At the ωB97M-V/SMD//B3LYP-D4 level, the third intermediate in the aqueous cleavage of the B-O bond of B(OH)2-OSi(OH)3 (a cluster model of borosilicate glass) by water (2 further explicit waters, in pure water, associative path; at this point: adduct) shows a WBI of the B–O bond to the leaving group of 0.65, a net atomic charge of the boron centre from intrinsic atomic orbitals of 0.88 e and an intrinsic atomic orbital (IAO) charge of the departing oxygen of -0.90 e.
At the ωB97M-V/SMD//B3LYP-D4 level, the first transition state in the aqueous cleavage of the B-O bond of B(OH)F-OSi(OH)3 (a cluster model of borosilicate glass) by F⁻ with NH4⁺ (3 further explicit waters, etchant at 1 mol/L, its parts already together, associative path; at this point: B-F forms) shows a WBI of the B–O bond to the leaving group of 0.94, a net atomic charge of the boron centre from intrinsic atomic orbitals of 0.99 e, an intrinsic atomic orbital (IAO) charge of the departing oxygen of -0.88 e and a forming-bond B–F Wiberg index of 0.22.
At the ωB97M-V/SMD//B3LYP-D4 level, the intermediate in the aqueous cleavage of the B-O bond of B(OH)2-OSi(OH)3 (a cluster model of borosilicate glass) by OH⁻ (4 further explicit waters, etchant at 1 mol/L, associative path; at this point: adduct) shows a WBI of the B–O bond to the leaving group of 0.78, a net atomic charge of the boron centre from intrinsic atomic orbitals of 0.87 e and an intrinsic atomic orbital (IAO) charge of the departing oxygen of -0.91 e.